Simulation summary

1. WPd₄ (space group No. 87): vdW-DF3-opt1 density of states within about 0.2 eV of the Fermi level 0.755 states/eV per atom
2. BaSrAuGe (space group No. 160), in the BaSrCuGe lattice: optB88-vdW density of states within about 0.2 eV of the Fermi level 0.735 states/eV per atom, mean Fermi velocity 3.251 10⁵ m/s
3. Ba₅In (space group No. 123), (100) plane strained biaxially by +1.2%: r2SCAN+SOC density of states within about 0.2 eV of the Fermi level 1.429 states/eV per atom, energy relative to the unstrained cell 1.193 meV/atom, mean in-plane stress, positive in tension 0.293 GPa
4. TiMoGe (space group No. 25), in the TiNbGe lattice: WC density of states within about 0.2 eV of the Fermi level 0.571 states/eV per atom
5. SrHfPd₂ (space group No. 123): rVV10 density of states within about 0.2 eV of the Fermi level 0.613 states/eV per atom, mean Fermi velocity 4.533 10⁵ m/s
6. Hf4Mn (space group I4/m), on the lattice of Ta4Mn: GGA-PBEsol density of states within about 0.2 eV of the Fermi level 0.927 states/eV per atom
7. Ti₃MoSi₂ (space group No. 65): AM05 density of states within about 0.2 eV of the Fermi level 0.844 states/eV per atom
8. TaW3Mo4 (space group Pmmm), -1.5% biaxial strain in the (100) plane: LAK density of states within about 0.2 eV of the Fermi level 0.439 states/eV per atom
9. LaPt₂Zn₃ (space group No. 191): GGA-PBEsol density of states within about 0.2 eV of the Fermi level 0.444 states/eV per atom, shear modulus (Hill average) 47.22 GPa, Young's modulus (Hill average) 126.1 GPa, elastic constant C11 179.0 GPa, elastic constant C12 81.09 GPa, elastic constant C13 105.9 GPa
10. L12 MnNi₃ (space group No. 221), +1% strain applied along the [001] axis: HSE density of states within about 0.2 eV of the Fermi level 0.309 states/eV per atom, spin polarisation near the Fermi level -22.72 %, largest spin moment on one atom 3.948 μB, energy relative to the unstrained cell 0.260 meV/atom, uniaxial stress, positive in tension 0.820 GPa; vs measured: unstrained MnNi3 (Pm-3m): ordered moment = 3.2 μB (for Mn, ordered alloy)
11. TiNbVW (space group F-43m), -1.5% biaxial strain in the (001) plane: r²SCAN density of states within about 0.2 eV of the Fermi level 1.570 states/eV per atom, mean Fermi velocity 3.911 10⁵ m/s, energy relative to the unstrained cell 5.478 meV/atom, mean in-plane stress, positive in tension -3.886 GPa
12. Cr2Co (space group Fd-3m): LDA (VWN) density of states within about 0.2 eV of the Fermi level 1.091 states/eV per atom
13. SnSi₇ (space group No. 156), (0001) plane strained biaxially by +2.4%: GGA-PBEsol density of states within about 0.2 eV of the Fermi level 0.094 states/eV per atom, energy relative to the unstrained cell 14.13 meV/atom, mean in-plane stress, positive in tension 4.205 GPa
14. BaSrNi₄ (space group No. 71): SG4 (remark: doubtful: the average over energy may be far from the value at the Fermi level itself, and can even change the other way) density of states within about 0.2 eV of the Fermi level 1.298 states/eV per atom
15. LaMg₂Zn₂ (space group No. 12): LAK density of states within about 0.2 eV of the Fermi level 0.601 states/eV per atom
16. TaAu₂ (space group No. 194): WC density of states within about 0.2 eV of the Fermi level 0.644 states/eV per atom